When the reaction F(g) → F(surface) on F/RuAl(110) with 23.9 F atoms nm⁻² adsorbed on the originally clean surface (1.00 nm² cell) is calculated with rev-vdW-DF2//r²SCAN+rVV10 (remark: r2SCAN+rVV10 missed its lab check; a rebuilt layer, which a real surface needn't reach; r2SCAN+rVV10's magnetism here may be an artefact), the ΔEr averaged over coverage from 0 to this value is -5.17 eV.

We ran transition-state theory on rev-vdW-DF2//r²SCAN+rVV10 on the reaction [C2H3O2]* + Ru(dmpd)2 → dmpd* + [C2H3O2]Ru(dmpd)* (Ru(dmpd)2 = bis(2,4-dimethylpentadienyl)ruthenium) at a full inhibitor layer of acetic acid (bound by AcOH → C2H3O2* + ½ H2; 7.6 per nm²), less one molecule per cell, on bare Ru(0001) (1.57 nm² cell, gas at 10 Pa) (remark: not checked against measurements; from a constrained structure, not a true saddle; with estimated vibrations) and found that its log k (base 10, k in s⁻¹) for the surface reaction from the adsorbed state at 250 °C is -39.6.

We ran ωB97M-V//ωB97X-D3(BJ) on the gas-phase ion-pair formation e⁻ + SbH2(NMe2) → SbH(NMe2)⁺ + H⁻ + e⁻ (remark: not checked against measurements) and found that its 0 K thermochemical threshold energy is 8.68 eV.

We ran ωB97M-V//ωB97X-D3(BJ) on the formation of NbBr4 and HBr from NbBr5 and a free H atom via gas-phase abstraction (remark: this method missed its lab check on transition metals' reaction enthalpies) and found that its enthalpy of reaction at 298 K is -179.3 kJ/mol, its ΔG_rxn (100 °C, 1 bar) is -199.8 kJ/mol, its ΔG_rxn (200 °C, 1 bar) is -204.6 kJ/mol, its ΔG_rxn (300 °C, 1 bar) is -209.0 kJ/mol and its ΔG_rxn (400 °C, 1 bar) is -213.2 kJ/mol.

When gaseous Te(SiH3) (name: (silyl)tellurium) is calculated with ωB97X-D3(BJ), the R_Te–Si is 2.463 Å.

When AlI on the mixed aluminum/cobalt-terminated CoAl (110) surface is calculated with RPBE//rev-vdW-DF2 (remark: the same calculation in rev-vdW-DF2 missed its lab check), the surface binding energy of the adsorbate, Eb (negative if bound) is -2.67 eV and the formation energy (reference species: Al(s), HI(g), H2(g)) is -2.26 eV.

We ran r²SCAN+rVV10 on the reaction Si-Si + NH3 → Si-NH2 + H-Si of one molecule with one Si-Si bond in amorphous SiO_x (x = 1.5) in a supercell of composition Si44O66 (at one 2.33 Å bond picked as typical, with the attacked Si bonded to 3 O and 1 Si, and the leaving Si to 1 O and 3 Si at angles of 104°, 108° and 114° to the bond) (remark: barely checked against measurements; the glass is a bond-switching model; other bonds change too; probably about 0.2 eV too low, to judge by coupled cluster on molecules; the highest of 2 saddles; includes the molecule's move from another atom, where it may react more easily) and found that its Ea (from the molecule's lowest state next to the bond) is 2.69 eV.

When Si-O bond breaking by OH⁻(aq) in SiO2 modeled as a Si(OSiH3)3-OSiH3 cluster (3 further explicit waters, etchant at 1 mol/L, associative path) is calculated with LC-ωPBE-D3(BJ)/SMD//B3LYP-D4 (remark: this method missed its lab check), the Gibbs free energy of activation ΔG‡ at 25 °C for the greatest climb from the reactants or any previously reached minimum is 62.9 kJ/mol and the log10 of the per-bond transition state theory rate in s⁻¹ at 25 °C in 1 M etchant is 1.8.

When an O atom (bonded to 1 In, 1 Ga and 1 Zn at 1.84 to 2.13 Å) in amorphous indium gallium zinc oxide with an atomic ratio of In:Ga:Zn = 3:1:2 (defect-free, quenched sample 2) is calculated with r²SCAN with semicore states (remark: such values missed their lab check; a learned potential made the glass; the sign means little, as η is near 1), the ¹⁷O quadrupolar coupling constant C_Q is 5.10 MHz.

We ran LAK on r²SCAN geometries on an O atom (bonded to 1 In and 3 Ga; 2.88 Å from the defect) at interstitial H (charge +1; as a hydroxyl; nearest metals In at 2.5 Å, In at 2.7 Å, Ga at 2.7 Å, Ga at 2.9 Å and In at 3.1 Å) in glassy InGaZnO4 (remark: such values missed their lab check; a learned potential made the glass) and found that its ¹⁷O quadrupolar coupling constant C_Q is -2.28 MHz.

We ran PBE0-D3(BJ) on r²SCAN+rVV10 geometries on the reaction Si-Si + H2O → Si-OH + H-Si of one molecule with one Si-Si bond in hydrogenated amorphous silicon carbide (SiC:H) with 42% H (modelled as Si40C44H60) (at one 2.41 Å bond picked as typical, with the attacked Si bonded to 3 C and 1 Si, and the leaving Si to 3 C and 1 Si at angles of 100°, 104° and 118° to the bond) (remark: the glass is a bond-switching model; the highest of 2 saddles) and found that its calculated transition-state band gap at Γ is 3.44 eV.

When a surface Co atom (bonded to 9 Co, and to O of the adsorbate; 0.1 Å above the adsorbate-free surface's top heavy atom; one of 3 alike) beside reacted N2O (split into N2 (on Co) and O (on Co)) on pristine cobalt (0001) substrate (coverage 1.19 per nm²) is calculated with r²SCAN on r²SCAN+rVV10 geometries (remark: other products may be lower), the Bader charge on Co in the ground state is 0.26 e, the Bader charge of Co with the core hole (hole charge included) is 0.11 e, the Co atomic spin moment (ground state) is 1.89 μ_B and the Co atomic spin moment (core-hole state) is 0.57 μ_B.

We ran PBE0-D3(BJ) on the gas-phase reaction NbF4(NCO) → NbF4 + NCO and found that its length of the Nb-N bond to the dissociating ligand before dissociation is 1.930 Å, its summed Wiberg-Mayer bond order to the departing ligand is 0.95, its relaxed bond stiffness (inverse compliance) of the bond being cleaved is 385 N/m, its net charge on the dissociating ligand in the undissociated reactant from Bader analysis is -0.53 e and its electronic dissociation energy to unrelaxed fragments is 466 kJ/mol.

We ran r²SCAN+rVV10 on rescaled r²SCAN geometries on N trapped at a vacancy in Pd (Fm-3m) (remark: not checked against measurements; run without spin, though r2SCAN would give the crystal moments) and found that its base-10 logarithm of the number of vacancies per host atom needed to bind half of the nitrogen atoms at 100 °C is -5.2, its base-10 logarithm of the number of vacancies per host atom needed to bind half of the nitrogen atoms at 400 °C is -3.1 and its base-10 logarithm of the number of vacancies per host atom needed to bind half of the nitrogen atoms at 800 °C is -2.1.

We ran DFT (r2SCAN) on N-substituted 4H-SiC (P63mc, 2.78% of C atoms replaced, dopant density 1.3×10²¹ cm⁻³) (periodic array of neutral dopants, site beside 4 Si (hexagonal), at the undoped r2SCAN lattice, site symmetry 3m, no spin-orbit coupling) (remark: not checked against measurements; another form is close in energy, and other methods may prefer it) and found that its number of conduction electrons per impurity atom is 1.

We ran rev-vdW-DF2 on *CCH2CHC → *CCHCHC + *H over Rh(211) and found that its TS C···H distance (bond cleavage) is 1.41 Å, its imaginary frequency of the transition state (magnitude, rigid slab) is 700 cm^-1, its net Bader charge of the adsorbate at the transition state is -0.67 e and its ZPE correction to the forward barrier is -0.18 eV.